{"compound": "Ag2RhCl6", "space_group": "R-3", "system": "neutral O interstitial, 36-atom cell, from the pure elements", "method": "LDA", "remark": "doubtful: it includes the strain energy of another functional's geometry", "energy of formation [eV]": 1.5}
{"compound": "AlAs4GaIn2", "space_group": "I-42m, tetragonal", "system": "Pb at the Ga position (Pb(Ga)), 1-in-5 replacement", "method": "B3LYP", "calculated maximum bandgap in the neighbourhood of the Fermi energy [eV]": 0.384, "largest local magnetic moment (spin contribution) [Bohr magnetons]": 0.043}
{"compound": "Ti2AgCu3", "space_group": "P3m1", "method": "optPBE-vdW", "D(E) averaged from about 0.4 eV below to about 0.4 eV above EF [states/eV per atom]": 0.760}
{"compound": "CuLa2Si", "space_group": "R3m, rhombohedral", "system": "neutral O interstitial (O(i)), calculated in a cell of 32 atoms", "method": "r2SCAN", "D(E) averaged from about 0.4 eV below to about 0.4 eV above EF [states/eV per atom]": 0.646}
{"compound": "H4PtSr", "space_group": "Immm, orthorhombic", "system": "(0 0 1) slab, film thickness 7.0 Å", "method": "HSEsol", "E_vac − E_CBM [eV]": 3.9}
{"compound": "PtTa", "space_group": "Cmcm, orthorhombic", "system": "(1 1 0) slab, film thickness 10.8 Å", "method": "N12", "work function [eV]": 3.9}
{"compound": "Pd2Sn4Sb", "space_group": "R-3m", "system": "neutral Sn-on-Sb antisite, 28-atom cell, from the pure elements", "method": "PET-OMat-S (machine-learned potential)", "energy of formation [eV]": -0.1}
{"compound": "ordered Hf0.5Zr0.5Al2", "space_group": "F-43m, cubic", "system": "W at the Zr position (W(Zr)), 1-in-4 replacement", "method": "rMGGAC", "D(E) averaged from about 0.4 eV below to about 0.4 eV above EF [states/eV per atom]": 0.381}
{"compound": "ordered Mg0.375Zn0.625S", "space_group": "P3m1, trigonal", "system": "P at the S position (P(S)) (site 5 of 8), 1-in-24 replacement", "method": "LDA", "net spin magnetization integrated over the cell [Bohr magnetons]": 1, "largest local magnetic moment (spin contribution) [Bohr magnetons]": 0.600}
{"compound": "AlAs2Ga3Sb2", "space_group": "Cmm2, orthorhombic", "system": "neutral As vacancy defect (Vac(As)), calculated in a cell of 32 atoms", "method": "r²SCAN+D3(BJ)-ATM", "calculated HOMO-LUMO gap [eV]": 0.000}
{"compound": "In2Rh", "space_group": "I4/mcm, tetragonal", "method": "r2SCAN", "remark": "doubtful: it includes the strain energy of another functional's geometry", "formation energy [eV per atom]": -0.4}
{"compound": "CuOSeY", "space_group": "P4/nmm, tetragonal", "system": "Li at the Cu position (Li(Cu)), 1-in-8 replacement", "method": "HSE06", "remark": "doubtful: it includes the strain energy of another functional's geometry", "energy of substitution [eV]": -1.7}